First-principles data

At the PBEsol on HSE06 geometries level, interstitial H in zinc-blende GaAs (F-43m) (charge 0, spin 1/2, about C3v symmetry, nucleus: As with 1 H at 1.71 Å and 3 Ga at 2.42 Å, with the most spin) (remark: this charge is never the stable one) shows a quadrupole coupling eQVzz/h of ⁷⁵As of 92.9 MHz and a net spin on the atom (in its Voronoi cell) of 0.244 electrons.
According to DD-PBE0 on HSE06 geometries, As on Si's site next to a vacancy of Si in α-quartz SiO2 (P3221) (charge 0, spin 1/2, about C1 symmetry, nucleus: As with 4 O at 1.60 to 1.73 Å, part of the defect, 3.85 Å from the atom with the most spin) has a quadrupole coupling eQVzz/h of ⁷⁵As of -144 MHz and a net spin on the atom (in its Voronoi cell) of 0.000 electrons.